With LDA, we obtain for SiTeO4 (Cmmm) a cell volume per atom of 10.8 Å³ per atom.